Crystal; Space group; Case; experimental value; Method; Result
rubidium potassium iron fluoride RbKFe₂F₆; I422, No. 97; -; -; r²SCAN+U; "calculated density 4.07 g/cc; ΔE vs. competing phases 1 meV per atom"
potassium cobalt manganese sulfide K₂CoMn₂S₄; C222, No. 21; -; -; PBE; "calculated density 3.13 g/cc; ΔE vs. competing phases 51 meV per atom; cohesive energy (E_coh) 3.80 eV atom⁻¹; electronic DOS g(E_F) 0.15 per eV per atom"
CsNaNiP2; Cmcm; -; -; r2SCAN; "calculated density 3.84 g/cc; ΔE vs. competing phases 6 meV per atom; cohesive energy (E_coh) 3.20 eV atom⁻¹"
strontium aluminum tantalum oxide Sr₂AlTaO₆; I4/m, No. 87; -; -; PBE; "calculated density 6.57 g/cc; ΔE vs. competing phases -26 meV per atom; cohesive energy (E_coh) 6.41 eV atom⁻¹"
SrFeH8; I4mm; -; -; r2SCAN; "calculated density 3.08 g/cc; ΔE vs. competing phases 53 meV per atom; cohesive energy (E_coh) 2.72 eV atom⁻¹"
cesium potassium cadmium oxide CsKCdO₂; C2/c, No. 15; -; -; r2SCAN; "calculated density 4.74 g/cc; ΔE vs. competing phases 1 meV per atom; cohesive energy (E_coh) 2.93 eV atom⁻¹"
Zr3Ir2Si; Fd-3m; -; -; r2SCAN; "calculated density 10.63 g/cc; ΔE vs. competing phases 100 meV per atom; cohesive energy (E_coh) 6.90 eV atom⁻¹; electronic DOS g(E_F) 0.68 per eV per atom"
Yb-Lu-Ga-Al compound YbLuGa₄Al₂; P4/mmm, No. 123; -; -; r2SCAN; "calculated density 7.84 g/cc; cohesive energy (E_coh) 3.58 eV atom⁻¹; electronic DOS g(E_F) 0.331 per eV per atom"
Cs2LiAl3F12; R-3m; -; -; PBE; "calculated density 3.72 g/cc; ΔE vs. competing phases -21 meV per atom; cohesive energy (E_coh) 4.88 eV atom⁻¹"
PaHO₂; P6₃/mmc, No. 194; -; -; r2SCAN; calculated density 10.48 g/cc
(BrCl)(ICl); Cm, No. 8; -; -; r²SCAN+D4; calculated density 3.59 g/cc
K4BeP2; R-3m; -; -; r2SCAN; "calculated density 1.68 g/cc; ΔE vs. competing phases -79 meV per atom; cohesive energy (E_coh) 2.52 eV atom⁻¹"
titanium tungsten silicide Ti₅WSi₄; P4/mnc, No. 128; spin-restricted; -; r2SCAN; "calculated density 5.98 g/cc; cohesive energy (E_coh) 5.77 eV atom⁻¹; electronic DOS g(E_F) 0.51 per eV per atom"
La-Ru-In compound La₂Ru₂In; P4/mbm, No. 127; spin-restricted; -; r2SCAN; "calculated density 8.40 g/cc; cohesive energy (E_coh) 4.88 eV atom⁻¹; electronic DOS g(E_F) 0.68 per eV per atom"
lead niobium selenide PbNb₅Se₈; C2/m, No. 12; -; -; r2SCAN; "calculated density 7.31 g/cc; ΔE vs. competing phases 87 meV per atom; cohesive energy (E_coh) 4.84 eV atom⁻¹; electronic DOS g(E_F) 0.33 per eV per atom"
VCoB8; P2/m; -; -; PBE; "calculated density 4.36 g/cc; ΔE vs. competing phases 88 meV per atom; cohesive energy (E_coh) 6.26 eV atom⁻¹; electronic DOS g(E_F) 0.29 per eV per atom"
Pr-Pt-Al compound PrPt₂Al₅; Immm, No. 71; -; -; r2SCAN; "calculated density 7.51 g/cc; electronic DOS g(E_F) 0.26 per eV per atom"
lithium europium nitride LiEu₃N₂; P-3m1, No. 164; -; -; r2SCAN; "calculated density 6.04 g/cc; ΔE vs. competing phases 1 meV per atom; cohesive energy (E_coh) 3.82 eV atom⁻¹; electronic DOS g(E_F) 0.90 per eV per atom"
silver neodymium sulfide AgNdS₂; P2₁/c, No. 14; -; -; PBE; "calculated density 5.92 g/cc; ΔE vs. competing phases 5 meV per atom"
potassium tantalum sulfide KTaS₃; Cc, No. 9; -; -; r²SCAN+rVV10; "calculated density 4.09 g/cc; ΔE vs. competing phases 19 meV per atom; cohesive energy (E_coh) 5.00 eV atom⁻¹"
KIrO3; Cmcm; -; KIrO3 (KSbO3 type, Pn-3): density 6.5 g/cm³; r2SCAN; "calculated density 7.17 g/cc; ΔE vs. competing phases 23 meV per atom; cohesive energy (E_coh) 4.50 eV atom⁻¹"
rubidium silver chromium oxide RbAgCrO₄; P31c, No. 159; -; -; r2SCAN; "calculated density 4.01 g/cc; ΔE vs. competing phases 24 meV per atom; cohesive energy (E_coh) 4.28 eV atom⁻¹"
nickel palladium fluoride NiPd₂F₆; P4₂/mnm, No. 136; -; -; r2SCAN; "calculated density 5.47 g/cc; ΔE vs. competing phases 13 meV per atom; cohesive energy (E_coh) 3.69 eV atom⁻¹"
Cs₃W₅S₁₀F₃; P1, No. 1; -; -; r²SCAN+rVV10; "calculated density 6.02 g/cc; ΔE vs. competing phases 56 meV per atom; cohesive energy (E_coh) 5.13 eV atom⁻¹"
MgAuF7; Imma; -; -; r2SCAN; "calculated density 4.45 g/cc; ΔE vs. competing phases -34 meV per atom; cohesive energy (E_coh) 3.19 eV atom⁻¹"
PH₃S; P-1, No. 2; -; -; r²SCAN+D4; "calculated density 1.48 g/cc; ΔE vs. competing phases 33 meV per atom"
Li-Cu-Al compound Li₂Cu₃Al; P-3m1, No. 164; -; -; r2SCAN; "calculated density 5.19 g/cc; ΔE vs. competing phases 38 meV per atom; cohesive energy (E_coh) 3.18 eV atom⁻¹; electronic DOS g(E_F) 0.28 per eV per atom"
rubidium scandium chloride RbScCl₃; P6₃/mmc, No. 194; -; -; r²SCAN+rVV10; "calculated density 3.00 g/cc; ΔE vs. competing phases 15 meV per atom; cohesive energy (E_coh) 4.11 eV atom⁻¹; electronic DOS g(E_F) 0.34 per eV per atom"
Ag₂Ba₂CoO₂Se₂; I4/mmm, No. 139; -; -; r2SCAN; "calculated density 6.79 g/cc; cohesive energy (E_coh) 4.29 eV atom⁻¹"
C₅H₂NBrCl₄; P1, No. 1; -; -; r²SCAN+rVV10; "calculated density 2.13 g/cc; ΔE vs. competing phases 229 meV per atom; cohesive energy (E_coh) 4.26 eV atom⁻¹"
sodium iron oxide Na₂FeO₃; P-1, No. 2; -; -; r2SCAN; "calculated density 3.85 g/cc; ΔE vs. competing phases 4 meV per atom; cohesive energy (E_coh) 4.23 eV atom⁻¹"
EuBO₃; P2₁2₁2₁, No. 19; -; -; r2SCAN; "calculated density 6.51 g/cc; ΔE vs. competing phases 75 meV per atom; cohesive energy (E_coh) 6.33 eV atom⁻¹"